breaking of the Si–N bond by aqueous H₃PO₄ in a Si(OSiH₃)(NH₂)₂-NHSiH₃ cluster representing silicon oxynitride, explicit solvation by 3 further H2O, 1 mol dm⁻³ etchant, by an associative mechanism by r2SCAN-D4/SMD//B3LYP-D4 (remark: this method missed its lab check) => Gibbs energy of the third reaction intermediate (adduct) minus the summed Gibbs energies of the individual reactants at 25 °C -45.2 kJ/mol, free energy of the H-transfer transition state TS4 relative to the isolated reactants at 25 °C -25.2 kJ/mol, relative Gibbs energy of intermediate 4 (adduct, 25 °C, separated reactants taken as zero) -59.8 kJ/mol, free energy of TS5 (Si-N bond breaking) at 25 °C with respect to the separated reactants -28.1 kJ/mol, relative Gibbs energy of the post-reaction complex (25 °C, separated reactants as zero) -42.4 kJ/mol
Si-N cleavage reaction in the SiN_x wet etch by aqueous HCl (model cluster SiF₃-N(SiH₃)₂), explicit solvation by 3 extra waters, 1 molar etchant in preassociated form, associative channel by DLPNO-CCSD(T)/CBS//B3LYP-D4 plus ωB97M-V/SMD solvation (remark: this method missed its lab check) => Gibbs energy of the third reaction intermediate (adduct) minus the summed Gibbs energies of the individual reactants at 25 °C 19.3 kJ/mol, Gibbs energy of the fourth transition state relative to the separated reactants (Si-Cl forms and H transfer, 25 °C) 62.3 kJ/mol, relative Gibbs energy of intermediate 4 (adduct, 25 °C, separated reactants taken as zero) 46.8 kJ/mol, free energy of TS5 (Si-N bond breaking) at 25 °C with respect to the separated reactants 55.5 kJ/mol, relative Gibbs energy of the post-reaction complex (25 °C, separated reactants as zero) 6.4 kJ/mol
aqueous Hf-O scission with HF₂⁻ as the etching species (Hf(OH)₃-OHf(OH)₃ cluster for HfO₂), explicit solvation by 2 further H2O, 1 mol dm⁻³ etchant, mechanism in which the metal first coordinates the new ligand by ωB97M-V/SMD//B3LYP-D4 (remark: this method missed its lab check; includes the metal's uptake of water; the metal may hold too few waters; forms with a further bridge, which can be much lower, were left out) => IM3 free energy (ΔG) measured from the separate reactants at 25 °C with a new group other than water attached to the metal before bond cleavage -177.1 kJ/mol, ΔG(isolated reactants → Hf–O cleavage TS4) at 25 °C -113.9 kJ/mol, relative Gibbs energy of the post-reaction complex (25 °C, separated reactants as zero) -127.6 kJ/mol
Si-N cleavage reaction in the SiN_x wet etch by aqueous H₃PO₄ (model cluster Si(NH₂)₂F-NHSiH₃), explicit solvation by 3 further H2O, 1 mol dm⁻³ etchant, by an associative mechanism by ωB97M-V/SMD//B3LYP-D4 (remark: this method missed its lab check) => Gibbs energy of the third reaction intermediate (adduct) minus the summed Gibbs energies of the individual reactants at 25 °C -52.1 kJ/mol, relative Gibbs energy of TS4 (3 H transfers, 25 °C, separated reactants taken as zero) -45.1 kJ/mol, relative Gibbs energy of intermediate 4 (adduct, 25 °C, separated reactants taken as zero) -92.8 kJ/mol, free energy of TS5 (Si-N bond breaking) at 25 °C with respect to the separated reactants -66.0 kJ/mol, relative Gibbs energy of the post-reaction complex (25 °C, separated reactants as zero) -88.7 kJ/mol
the aqueous cleavage of the Si-N bond of Si(NH2)2F-NHSiH3 (a cluster model of silicon nitride) by NH2O⁻, 3 further explicit waters, etchant at 1 mol/L, associative path by PBE0-D3(BJ)/SMD//B3LYP-D4 (remark: this method missed its lab check) => Gibbs energy of the third reaction intermediate (adduct) minus the summed Gibbs energies of the individual reactants at 25 °C 11.8 kJ/mol, free energy of the H-transfer transition state TS4 relative to the isolated reactants at 25 °C 34.3 kJ/mol, relative Gibbs energy of intermediate 4 (adduct, 25 °C, separated reactants taken as zero) 35.3 kJ/mol, relative Gibbs energy of the post-reaction complex (25 °C, separated reactants as zero) -29.6 kJ/mol
the aqueous cleavage of the B-N bond of B(OH)2-NHB(NH2)2 (a cluster model of boron nitride) by F⁻, 3 further explicit waters, etchant at 1 mol/L, associative path by LC-ωPBE-D3(BJ)/SMD//B3LYP-D4 (remark: this method missed its lab check) => Gibbs energy of the third reaction intermediate (adduct) minus the summed Gibbs energies of the individual reactants at 25 °C 62.2 kJ/mol, ΔG(isolated reactants → B–N cleavage TS4) at 25 °C 81.2 kJ/mol, relative Gibbs energy of the post-reaction complex (25 °C, separated reactants as zero) 14.3 kJ/mol
aqueous cleavage of the Si-N bond of SiF3-N(SiH3)2 (a cluster model of silicon nitride) by NH2OH (by its O), explicit solvation by 3 further H2O, 1 mol dm⁻³ etchant, by an associative mechanism by LC-ωPBE-D3(BJ)/SMD//B3LYP-D4 (remark: this method missed its lab check) => Gibbs energy of the third reaction intermediate (adduct) minus the summed Gibbs energies of the individual reactants at 25 °C 14.3 kJ/mol, ΔG(isolated reactants → Si–N cleavage TS4) at 25 °C 27.0 kJ/mol, relative Gibbs energy of the post-reaction complex (25 °C, separated reactants as zero) -39.0 kJ/mol
aqueous silicon nitride etch step in which water breaks the Si-N bond of the model cluster Si(NH₂)₂(OH)-NHSiH₃ with the help of ethylene diamine, explicit solvation by 3 further H2O, 1 mol dm⁻³ etchant, by an associative mechanism by PBE0-D3(BJ)/SMD//B3LYP-D4 (remark: this method missed its lab check) => Gibbs energy of the third reaction intermediate (adduct) minus the summed Gibbs energies of the individual reactants at 25 °C 15.1 kJ/mol, ΔG(isolated reactants → Si–N cleavage TS4) at 25 °C 28.7 kJ/mol, relative Gibbs energy of the post-reaction complex (25 °C, separated reactants as zero) -23.4 kJ/mol